Computed values

Task: estimate the ωB97M-V//ωB97X-D3(BJ) result for electron-impact cracking of ZrCl$_{2}$I gas to ZrClI⁺ + Cl + 2e⁻ (remark: not checked against measurements).
Answer: reaction threshold energy from thermochemistry at 0 K 12.35 eV

Q: What does r2SCAN-D4//ωB97X-D3(BJ) give for the gas-phase ion-pair formation e⁻ + CuCp(OH) → Cu(OH)⁻ + Cp⁺ + e⁻ (remark: not checked against measurements; the double hybrid and the other functionals disagree)?
A: The reaction threshold energy from thermochemistry at 0 K is 9.51 eV.

Q: What does ωB97M-V//ωB97X-D3(BJ) give for gas-phase negative ion formation via e⁻ + ReH$_{4}$ → ReH$_{3}$ + H⁻ (remark: not checked against measurements; a ground state's spin is unsure)?
A: The reaction threshold energy from thermochemistry at 0 K is 2.08 eV.

Q: What does B2GP-PLYP-D3(BJ)//ωB97X-D3(BJ) give for electron-induced heterolytic cleavage of gas-phase Be(OH) into the Be cation and the OH anion (remark: not checked against measurements)?
A: The reaction threshold energy from thermochemistry at 0 K is 11.88 eV.

Task: estimate the CCSD(T)//ωB97X-D3(BJ) result for the CO⁺ + Ni(CO)$_{2}$ + 2e⁻ fragmentation channel of gas-phase Ni(CO)$_{3}$ under electron impact (remark: not checked against measurements).
Answer: reaction threshold energy from thermochemistry at 0 K 15.44 eV

Q: What does CCSD(T)//ωB97X-D3(BJ) give for H atom elimination from V(O)H$_{2}$ upon gas-phase electron capture to leave the V(O)H⁻ anion (remark: not checked against measurements; some of this molecule's thresholds have a large triples correction)?
A: The reaction threshold energy from thermochemistry at 0 K is 1.32 eV.

Task: estimate the ωB97M-V//ωB97X-D3(BJ) result for the gas-phase dissociative electron attachment e⁻ + SiHBr → SiBr + H⁻ (remark: not checked against measurements).
Answer: reaction threshold energy from thermochemistry at 0 K 2.35 eV

Q: What does B2GP-PLYP-D3(BJ)//ωB97X-D3(BJ) give for the gas-phase dissociative ionization e⁻ + MoCpMe(CO) → MoCp(CO) + CH3⁺ + 2 e⁻ (remark: not checked against measurements; a ground state's spin is unsure; spin-contaminated)?
A: The reaction threshold energy from thermochemistry at 0 K is 12.08 eV.